First-principles data

[r2SCAN+rVV10] Ni5Se8 [F-43m]: bulk modulus = 75 GPa
[r2SCAN+D4] HgAs2 [C2/m]: bulk modulus = 35 GPa
[r2SCAN] silver zinc aluminum telluride (AgZn2AlTe4) [#121]: bulk modulus = 49 GPa
[r2SCAN] Sc2ZrTi2N6 [Cmcm]: bulk modulus = 213 GPa
[r2SCAN+rVV10] intermetallic La3Sc [#221]: bulk modulus = 32 GPa
[r2SCAN] intermetallic Ti2TaTl [#123]: bulk modulus = 119 GPa
[r2SCAN+rVV10] Bi24AuSb7S48 [P1]: bulk modulus = 30 GPa
[r2SCAN] intermetallic PtIn [#12]: bulk modulus = 146 GPa